{"compound": "clean (0001) face of Al2O3 in the alpha phase", "system": "O atom (bonded to H and C) of intact adsorbed acetic acid, coverage 0.73 × 10¹⁴ cm⁻²", "method": "HSE06 ΔSCF on r²SCAN+rVV10 geometries", "remark": "at best metastable, as a reacted form is lower; less sure, as electrons probably drifted into a level that the hole pulls down", "O 1s binding energy (referenced to the vacuum level of the adsorbate-free surface, calibrated to one measured line) [eV]": 541.08, "O 1s core-level shift with respect to the substrate line [eV]": 5.85}